With GGA-PBEsol, we obtain for orthorhombic Al2 Ta1 (Cmcm, #63) a density of states within about 0.2 eV of the Fermi energy of 0.335 states/eV per atom.
With PET-OMAD-S (machine-learned potential), we obtain for tetragonal Ag3 Sc1 Y2 (P4/mmm, #123) an enthalpy of formation of -0.32 eV per atom.